Simulation summary

According to DFT (r2SCAN), SrPt3Al9 (R32) has a ρλ figure of merit along the worst transport axis of 55.7 ×10⁻¹⁶ Ω m².
At the DFT (r2SCAN) level, monoclinic HfTi<sub>2</sub>Ni<sub>4</sub>As<sub>4</sub> (Pm) shows a ρλ figure of merit along the worst transport axis of 166 ×10⁻¹⁶ Ω m².
At the DFT (r2SCAN) level, monoclinic Fe<sub>2</sub>Se<sub>3</sub> (C2/m) shows a ρλ figure of merit along the worst transport axis of 158 ×10⁻¹⁶ Ω m² and a current spin polarization of 79 %.
According to DFT (r2SCAN), monoclinic Ta<sub>12</sub>O<sub>29</sub> (C2/m) has a ρλ figure of merit along the worst transport axis of 129 ×10⁻¹⁶ Ω m².
At the DFT (r2SCAN) level, ErCo₂Ge₂ (I4/mmm) shows a ρλ figure of merit along the worst transport axis of 19.2 ×10⁻¹⁶ Ω m².
According to r2SCAN+rVV10, monoclinic Rb<sub>2</sub>CeThS<sub>4</sub> (P2/m) has a ρλ figure of merit along the worst transport axis of 118 ×10⁻¹⁶ Ω m².
According to DFT (r2SCAN), tetragonal Ca<sub>2</sub>IrAgC (P4/mmm) has a ρλ figure of merit along the worst transport axis of 53.1 ×10⁻¹⁶ Ω m².
According to DFT (r2SCAN), tetragonal La<sub>6</sub>PdAu (I4/mmm) has a ρλ figure of merit along the worst transport axis of 19.1 ×10⁻¹⁶ Ω m².
At the DFT (r2SCAN) level, orthorhombic Fe<sub>3</sub>Pt<sub>2</sub> (Fdd2) shows a ρλ figure of merit along the worst transport axis of 20.5 ×10⁻¹⁶ Ω m² and a current spin polarization of 90 %.
At the DFT (r2SCAN) level, WRhPt4 (Pmmm) shows a ρλ figure of merit along the worst transport axis of 25.1 ×10⁻¹⁶ Ω m² and a current spin polarization of 8 %.
According to DFT (r2SCAN), LaHfSn (P4/nmm) has a ρλ figure of merit along the worst transport axis of 167 ×10⁻¹⁶ Ω m² and a current spin polarization of 31 %.
At the DFT (r2SCAN) level, orthorhombic Pb<sub>2</sub>NiUS<sub>5</sub> (Cmc2<sub>1</sub>) shows a ρλ figure of merit along the worst transport axis of 573 ×10⁻¹⁶ Ω m² and a current spin polarization of 100 %.
At the DFT (r2SCAN) level, tetragonal Nb<sub>5</sub>VMo<sub>4</sub> (P4/mmm) shows a ρλ figure of merit along the worst transport axis of 15.3 ×10⁻¹⁶ Ω m².
According to DFT (r2SCAN), tetragonal Ru<sub>4</sub>Ga<sub>3</sub>B<sub>2</sub> (P4/mmm) has a ρλ figure of merit along the worst transport axis of 32.1 ×10⁻¹⁶ Ω m².
At the DFT (r2SCAN) level, η-AuSn<sub>4</sub> (Ccce) shows a ρλ figure of merit along the worst transport axis of 16.1 ×10⁻¹⁶ Ω m².
At the DFT (r2SCAN) level, rhombohedral PdPtAu<sub>2</sub> (R3m) shows a ρλ figure of merit along the worst transport axis of 15.9 ×10⁻¹⁶ Ω m².
At the DFT (r2SCAN) level, monoclinic Sc<sub>8</sub>FeCo<sub>2</sub> (C2/m) shows a ρλ figure of merit along the worst transport axis of 55.8 ×10⁻¹⁶ Ω m².
According to DFT (r2SCAN), monoclinic Ni<sub>4</sub>AuGa (C2/m) has a ρλ figure of merit along the worst transport axis of 9.88 ×10⁻¹⁶ Ω m² and a current spin polarization of 50 %.
According to DFT (r2SCAN), tetragonal Y<sub>6</sub>Sc<sub>2</sub>Al (P4<sub>2</sub>/mnm) has a ρλ figure of merit along the worst transport axis of 69.7 ×10⁻¹⁶ Ω m².
According to DFT (r2SCAN), rhombohedral BaAg<sub>3</sub> (R-3m) has a ρλ figure of merit along the worst transport axis of 32.7 ×10⁻¹⁶ Ω m².
According to DFT (r2SCAN), tetragonal CaRu<sub>4</sub>B<sub>4</sub> (P4<sub>2</sub>/n) has a ρλ figure of merit along the worst transport axis of 22.0 ×10⁻¹⁶ Ω m².
At the DFT (r2SCAN) level, monoclinic BiRh<sub>2</sub>Se<sub>2</sub> (P2<sub>1</sub>/m) shows a ρλ figure of merit along the worst transport axis of 43.2 ×10⁻¹⁶ Ω m².
According to DFT (r2SCAN), Ba3In3Al (C2/m) has a ρλ figure of merit along the worst transport axis of 144 ×10⁻¹⁶ Ω m².
According to DFT (r2SCAN), triclinic Ni<sub>8</sub>Pt<sub>6</sub>Al (P-1) has a ρλ figure of merit along the worst transport axis of 12.4 ×10⁻¹⁶ Ω m² and a current spin polarization of 59 %.
At the DFT (r2SCAN) level, orthorhombic LaScPt<sub>2</sub> (Amm2) shows a ρλ figure of merit along the worst transport axis of 30.3 ×10⁻¹⁶ Ω m².
At the DFT (r2SCAN) level, monoclinic Ca<sub>2</sub>Ag<sub>6</sub>Sn (C2/m) shows a ρλ figure of merit along the worst transport axis of 28.7 ×10⁻¹⁶ Ω m².
At the DFT (r2SCAN) level, tetragonal La<sub>2</sub>NiPd<sub>3</sub>Ge<sub>4</sub> (P-4m2) shows a ρλ figure of merit along the worst transport axis of 29.5 ×10⁻¹⁶ Ω m².
At the DFT (r2SCAN) level, Cu2Zn5 (C2/c) shows a ρλ figure of merit along the worst transport axis of 9.91 ×10⁻¹⁶ Ω m².
At the DFT (r2SCAN) level, orthorhombic Sc<sub>2</sub>NiB<sub>6</sub> (Pbam) shows a ρλ figure of merit along the worst transport axis of 35.1 ×10⁻¹⁶ Ω m².
According to DFT (r2SCAN), orthorhombic Cu<sub>3</sub>Ag<sub>2</sub>In<sub>8</sub> (Cmmm) has a ρλ figure of merit along the worst transport axis of 13.5 ×10⁻¹⁶ Ω m².
According to DFT (r2SCAN), orthorhombic SrAg<sub>2</sub>In<sub>2</sub> (Pnma) has a ρλ figure of merit along the worst transport axis of 31.0 ×10⁻¹⁶ Ω m².
According to DFT (r2SCAN), TiAu3Zn2 (P4/mmm) has a ρλ figure of merit along the worst transport axis of 14.4 ×10⁻¹⁶ Ω m².